Computed values

compound  system  functional  remark  ¹¹⁵In NMR quadrupolar coupling parameter C_Q [MHz]  electric-field-gradient (EFG) asymmetry η
amorphous In-Ga-Zn-O (In:Ga:Zn = 10:1:1)  In atom (bonded to 4 O; to 5 O without the defect; 3.34 Å from the defect) at an O vacancy (charge +2; the missing O was bonded to 2 In and 1 Zn; nearest metals In at 2.4 Å, Zn at 2.5 Å, In at 2.6 Å, In at 3.3 Å and In at 3.6 Å)  r2SCAN  such values missed their lab check, which had only other elements; a learned potential made the glass; the structure isn't a minimum in HSE06; includes a lasting rearrangement of the glass  202  0.69